First-principles data

Within r2SCAN+rVV10, CdInBr3 in Cmcm is found to have a formation energy per atom of -0.9 eV per atom.
rhombohedral BeSnF4 in R3 was studied in r2SCAN+rVV10, where its formation energy per atom equals -2.9 eV per atom.
Within r²SCAN, MgV2B6 in R-3m is found to have a formation energy per atom of -0.6 eV per atom.
Within r2SCANh, tetragonal Zn26PdO27 in I4/mmm is found to have a formation energy per atom of -1.5 eV per atom.
trigonal Zr2Pd2N in P-3m1 was studied in r²SCAN, where its formation energy per atom equals -1.0 eV per atom.
Within r²SCAN, rhombohedral Zr3C2As2 in R-3m is found to have a formation energy per atom of -0.8 eV per atom.
tetragonal Hf2TaTe2 in I4/mmm was studied in r2SCAN+rVV10, where its formation energy per atom equals -0.6 eV per atom.
tetragonal ZnSiO3 in P4/mbm was studied in r2SCAN+rVV10, where its formation energy per atom equals -2.4 eV per atom. Experiment gives ZnSiO3 (phase not stated) a formation enthalpy of -294.6 kcal/mol (298 K).
trigonal Bi11CmGe12Te36 in P321 was studied in r2SCAN+rVV10, where its formation energy per atom equals -0.2 eV per atom.
Within r2SCAN+rVV10, orthorhombic InGaTiO5 in Pnma is found to have a formation energy per atom of -2.5 eV per atom.
2H-AgAlO2 was studied in r²SCAN, where its formation energy per atom equals -2.2 eV per atom.
In2SbSe2 in P-3m1 was studied in r2SCAN+rVV10, where its formation energy per atom equals -0.5 eV per atom.